crystal & case & functional & remark & thermodynamic charge-state transition energy (+1/0) from the top of the silicon valence band [eV] & trap level depth E$_c$ − E$_t$ for the +1/0 transition, relative to E$_c$ of silicon [eV] & thermodynamic charge-state transition energy (+1/0) measured from the valence band top of amorphous SiO$_2$ [eV] & (+1/0) charge transition level below the CBM of amorphous SiO$_2$ [eV] \\
\hline
interstitial H near the interface of SiO2 on Si(111) & 5.3 Å into the amorphous SiO2 from interface 2, bonded to 1 O at charge +1, bonded to 1 Si at charge -1 & HSE06 & one site in one model; one charge is only metastable; this method missed its lab check & 1.51 & -0.38 & 5.09 & 2.38 \\